Computed values

1. GaN, lithium–calcium defect pair (Li$_\text{i}$–Ca$_\text{Ga}$), charge +1, spin 1/2, about Cs symmetry, nucleus: Ga with 4 N at 1.93 to 1.95 Å, 3.27 Å from the atom with the most spin: hybrid DFT (HSE06) (remark: the isotropic part lacks core polarization) smallest-magnitude principal value of the ⁶⁹Ga hyperfine tensor -8.27 MHz, intermediate-magnitude principal value of the ⁶⁹Ga hyperfine tensor -9.65 MHz, ⁶⁹Ga principal hyperfine coupling constant (largest in magnitude) -10.2 MHz